Crystal  Case  Functional  Remark  Result
one Si atom on free-standing graphene with a six-atom hole (one ring) whose 6 rim atoms each carry one F  -  HSE06-D3(BJ) on r2SCAN+rVV10 geometries  r2SCAN+rVV10 missed the one such barrier measured; a trap on the path costs more to leave; leaving the opening costs more; partly strain, at r2SCAN+rVV10's lattice constant  barrier to pass through the sheet from where it lands 0.70 eV
single Ti adatom on free-standing pristine monolayer h-BN under 6% biaxial tensile strain  -  RPBE on r2SCAN+rVV10 geometries  not checked against measurements; assumes that the spin changes freely  barrier to pass through the sheet from where it lands 3.15 eV
single C atom interacting with a perfect free-standing monolayer of 1H-WS₂  -  HSE06-D3(BJ) on r2SCAN+rVV10 geometries  r2SCAN+rVV10 missed the one such barrier measured; a trap on the path costs more to leave; the top is a crossing of two spin states, not a saddle; partly strain, at r2SCAN+rVV10's lattice constant  barrier to pass through the sheet from where it lands 1.02 eV
Sc single atom on free-standing 1L h-BN with a four-atom vacancy cluster (one N plus three neighbours) whose 6 rim atoms are substituted by O  -  r2SCAN+rVV10  not checked against measurements; leaving the opening costs more  barrier to pass through the sheet from where it lands 0.24 eV
one Sr atom on free-standing monolayer 1H-WS2 with two neighbouring empty S columns  -  HSE06+rVV10 on r2SCAN+rVV10 geometries  not checked against measurements  barrier to pass through the sheet from where it lands 4.83 eV
one Pb atom on free-standing single-layer h-BN with a tetravacancy (one N and its three neighbours) having 6 H-terminated rim atoms, one H each  -  rev-vdW-DF2 on r2SCAN+rVV10 geometries  not checked against measurements; assumes that the spin changes freely  barrier to pass through the sheet from where it lands 1.79 eV
one Li atom on free-standing pristine monolayer 1H-MoS2, at 6% biaxial tension  -  HSE06+rVV10 on r2SCAN+rVV10 geometries  not checked against measurements; assumes that the spin changes freely  barrier to pass through the sheet from where it lands 2.67 eV
one F atom on free-standing monolayer h-BN with a Stone-Wales defect  the relaxed defect's two sides differ, and one is called the upper  RPBE-D3(0) on r2SCAN+rVV10 geometries  r2SCAN+rVV10 missed the one such barrier measured; bonds of the sheet break open; the atom heals the defect; partly strain, at r2SCAN+rVV10's lattice constant  barrier to pass through the sheet from where it lands (from above) 3.64 eV; barrier to pass through the sheet from where it lands (from below) 3.64 eV; energy relative to the free atom (at the transition state for passing through) 0.46 eV; energy relative to ½ F2 (at the transition state for passing through) 1.44 eV; energy relative to an adatom on the pristine sheet (at the transition state for passing through) 2.25 eV
one Br atom on a free-standing graphene sheet with a double-vacancy defect  -  HSE06-D3(BJ) on r2SCAN+rVV10 geometries  r2SCAN+rVV10 missed the one such barrier measured; bonds of the sheet break open; the atom probably desorbs more easily than it passes; partly strain, at r2SCAN+rVV10's lattice constant  barrier to pass through the sheet from where it lands 1.74 eV